DFT results

Within RPBE, the (51-1) surface of Ni8ZnSi2 in C2/m is found to have an E$_{ads}$(N) from RPBE of -0.15 eV.
Within RPBE, the (010) surface of Sr2LaAu3 in Cmmm is found to have an E$_{ads}$(N) from RPBE of 0.40 eV.